First-principles data

TiV3O6 (space group R3) by hybrid DFT (HSE06) -> E_f -2.87 eV/atom
InGa3Al2P4As2 (space group Cm) by SevenNet-l3i5+D3(BJ) (machine-learned potential) -> average volume per atom 21.8 Å³ per atom